{"formula": "wurtzite zinc(II) sulfide", "sg": "P63mc, #186", "case": "ε_biax = +1.6% in the (0001) plane", "expt.": "unstrained ZnS (2H, P63mc): band gap = 3.91 eV (2 K, gap at Gamma)", "xc": "GW (G₀W₀@PBE)", "computed min. direct gap [eV]": 3.386}
{"formula": "AlBP2", "sg": "R3m, #160", "case": "-1% [11-20] uniaxial strain", "xc": "DFT-PBEsol", "volume [Å3/atom]": 15.8}